Computed values

crystal  case  theory  remark  result
Ti(N(CH3)2)2 adsorbed on N/Ti-terminated TiN(100)  -  rev-vdW-DF2  this method missed its lab check  formation energy (against Ti(s), CH4(g), NH3(g) and H2(g)) 1.76 eV
In-Ga-Zn oxide (amorphous, 4:2:3 metal atomic ratio)  Zn atom (bonded to 5 O; 3.88 Å from the defect) at interstitial H (charge -1; as H on metal; nearest metals In at 1.7 Å, In at 2.1 Å, Zn at 2.9 Å, Ga at 3.0 Å and In at 3.1 Å)  r²SCAN  not checked against measurements; a learned potential made the glass; usually not the lowest form at this charge; without the cell's charged background, about 0.2 eV higher per unit of positive charge; with the core hole its sign may differ  initial-state Zn 1s binding-energy shift (relative to its element's mean in the defect-free film) -0.32 eV; initial-state Zn 1s binding-energy shift (relative to the same atom without the defect) -0.19 eV